Calculated properties

Ta3Hf2W3 (Immm)
functional: mBEEF
remark: doubtful: it includes the strain energy of another functional's geometry
heat of formation: 0.1 eV per atom

MgIn2SnAs4 (P1, triclinic)
functional: PBEsol
heat of formation: -0.2 eV per atom

BeAg2SnS4 (I-42m, tetragonal)
functional: PET-MAD-S 1.6 (machine-learned potential)
heat of formation: -0.5 eV per atom

CaZnSn (P6_3/mmc, hexagonal)
functional: WC
remark: doubtful: it includes the strain energy of another functional's geometry
heat of formation: -0.5 eV per atom

Ag2In3Bi (Fmm2, orthorhombic)
functional: r2SCAN
heat of formation: 0.0 eV per atom

In3Ga5N5As3 (Pmm2, orthorhombic)
functional: MACE-MPA-0 (machine-learned potential)
remark: doubtful: it relaxed to a cell whose proportions differ from the given one's by over 8%
heat of formation: -0.1 eV per atom

C6H12N2O4Sn (C2/c, monoclinic)
functional: r2SCAN+rVV10
heat of formation: -0.5 eV per atom

Co2O (P-31m, trigonal)
functional: r2SCAN
remark: doubtful
heat of formation: -0.4 eV per atom

TiWCoAl6 (P2)
functional: PBEsol
heat of formation: -0.2 eV per atom

Mg2CdZnTe4 (Pm, monoclinic)
functional: LDA
remark: doubtful: it includes the strain energy of another functional's geometry
heat of formation: -0.6 eV per atom

Zr2MnIr2ZnAl2 (Fmm2, orthorhombic)
functional: GAM
heat of formation: -0.4 eV per atom

Fe10Si (C2/m, monoclinic), spins ferromagnetic
functional: mBEEF
remark: doubtful: it includes the strain energy of another functional's geometry
heat of formation: -0.1 eV per atom